{"formula": "low-density a-InGaZnO4 (ρ = 5.53 g/cm³)", "case": "O atom (of a hydroxyl; neighbours Ga at 2.12 Å (which has 5 O), In at 2.23 Å (6 O), In at 2.27 Å (5 O); H at 0.964 Å; 0.96 Å from the defect) at interstitial H (charge +1; as a hydroxyl; nearest metals In at 2.6 Å, Ga at 2.6 Å, In at 3.0 Å, Ga at 3.0 Å and Zn at 3.5 Å)", "xc": "r2SCAN with a full core hole", "remark": "such values missed their lab check; a learned potential made the glass; includes a lasting rearrangement of the glass", "O K-edge absorption onset shift relative to the same atom without the defect [eV]": 1.70, "O K-edge XAS spectral centroid relative to that of the same atom in the absence of the defect [eV]": 0.68}
{"formula": "amorphous In-Zn oxide (In:Zn = 1:3)", "case": "O atom (neighbours Zn at 1.91 Å (which has 3 O), Zn at 2.00 Å (4 O), Zn at 2.01 Å (4 O), In at 2.14 Å (5 O); 3.08 Å from the defect) at an O vacancy (charge +2; the missing O was bonded to 2 In and 2 Zn; nearest metals In at 2.2 Å, Zn at 2.5 Å, Zn at 2.5 Å, In at 2.7 Å and In at 3.2 Å)", "xc": "r2SCAN with a full core hole", "remark": "such values missed their lab check; a learned potential made the glass", "O K-edge absorption onset shift relative to the same atom without the defect [eV]": 0.22, "O K-edge XAS spectral centroid relative to that of the same atom in the absence of the defect [eV]": 0.10}
{"formula": "In-Ga-Zn oxide (amorphous, 3:1:2 metal atomic ratio)", "case": "O atom (neighbours Zn at 1.94 Å (which has 3 O), Zn at 1.97 Å (4 O), Zn at 1.99 Å (4 O), Zn at 2.00 Å (4 O); 3.18 Å from the defect) at an O vacancy (charge 0; the missing O was bonded to 1 In, 1 Ga and 2 Zn; nearest metals Ga at 1.8 Å, Zn at 1.9 Å, Zn at 2.4 Å, In at 2.5 Å and In at 3.4 Å)", "xc": "r2SCAN with half a core hole", "remark": "such values missed their lab check; a learned potential made the glass", "O K-edge absorption onset shift relative to the same atom without the defect [eV]": -0.60, "O K-edge XAS spectral centroid relative to that of the same atom in the absence of the defect [eV]": 0.00}
{"formula": "In-Ga-O in the amorphous phase (In:Ga at. ratio 3:1)", "case": "O atom (neighbours Ga at 2.01 Å (which has 5 O), In at 2.18 Å (6 O), In at 2.18 Å (5 O), In at 2.19 Å (6 O); 3.07 Å from the defect) at an O vacancy (charge +2; the missing O was bonded to 3 In and 1 Ga; nearest metals Ga at 1.9 Å, In at 2.3 Å, In at 2.5 Å, In at 2.5 Å and In at 3.4 Å)", "xc": "r2SCAN with half a core hole", "remark": "such values missed their lab check; a learned potential made the glass; includes a lasting rearrangement of the glass", "O K-edge absorption onset shift relative to the same atom without the defect [eV]": -0.24, "O K-edge XAS spectral centroid relative to that of the same atom in the absence of the defect [eV]": 0.35}